Crystal & Case & Method & Remark & Final-state (screening) part of the Al 2p3/2 shift (relative to the substrate's own line) [eV] \\
\hline
AlN(0001), with three F for every four top Al atoms & surface Al atom (bonded to 3 N, and to N of the adsorbate; 1.7 Å below the adsorbate-free surface's top heavy atom) beside intact adsorbed HNMe2, coverage 1.00 per nm² & r2SCAN ΔSCF on r2SCAN+rVV10 geometries & its lab check passed, but had no case like this; the slab has an unscreened polarization field; a bond of the surface opens & 0.15 \\